First-principles data

vitreous InGaZnO4, reaction In-O + H2O → In-OH + H-O of one molecule with one In-O bond, at one 2.12 Å bond picked for a low transition state, with the attacked In bonded to 6 O, and the leaving O to 1 Zn and 2 In at angles of 116° and 138° to the bond, at the transition state; r2SCAN+rVV10 (remark: a learned potential made the glass; other bonds change too; the attacked bond doesn't fully break); net Bader charge of the indium atom under attack 1.96 e; atoms-in-molecules (AIM) net charge of the leaving oxygen -1.28 e; QTAIM charge of the molecule's O atom -1.32 e; Bader charge q(H) of the transferred atom 0.63 e
amorphous In2O3, reaction In-O + H2O → In-OH + H-O of one molecule with one In-O bond, at one 2.23 Å bond picked as typical, with the attacked In bonded to 6 O, and the leaving O to 4 In at angles of 101°, 103° and 114° to the bond, with the molecule beside it, before it reacts; r2SCAN+rVV10 (remark: a learned potential made the glass; other bonds change too); net Bader charge of the indium atom under attack 1.91 e; atoms-in-molecules (AIM) net charge of the leaving oxygen -1.29 e; QTAIM charge of the molecule's O atom -1.32 e; Bader charge q(H) of the transferred atom 0.62 e